Calculated properties

compound & space group & system & theory & result \\
\hline
Ti2IrN & R-3m, no. 166 & - & DFT (PBEsol) & electronic DOS in a window of about ±0.2 eV centered on the Fermi energy 0.697 states/eV per atom; mean Fermi velocity ⟨v_F⟩ 3.760 10⁵ m/s; G_H 118.2 GPa; isotropic Young's modulus in the Voigt–Reuss–Hill (VRH) scheme 307.6 GPa; elastic constant C11 466.5 GPa; elastic constant C12 123.4 GPa \\
Ru4NiPdAl4 & Amm2 & -0.5% uniaxial strain along [001] & DFT-LDA & electronic DOS in a window of about ±0.2 eV centered on the Fermi energy 1.090 states/eV per atom \\